DFT results

Task: estimate the r²SCAN+rVV10 result for Gd(NO₃)(OH)₂(101̄) surface (space group P2₁, #4) (top layer 2 O, then H, from the bulk band edges).
Answer: CBM depth below vacuum 3.1 eV

Task: estimate the HSE06 result for the (110) surface of MgZn2F6 (space group P42/mnm) (ending in 3 F over Mg2Zn4F6, from the bulk band edges).
Answer: CBM depth below vacuum 3.5 eV

Task: estimate the r2SCAN result for double perovskite NaNd₂IrO₆(001) surface (top layer NdO, then NdO, from the bulk band edges) (remark: 4f levels left out).
Answer: CBM depth below vacuum 3.0 eV

Q: What does r2SCAN give for weberite-type La₃TaO₇(110) surface (space group Cmcm, #63) (top layer a half layer of O, then O, from the bulk band edges)?
A: The CBM depth below vacuum is 1.7 eV.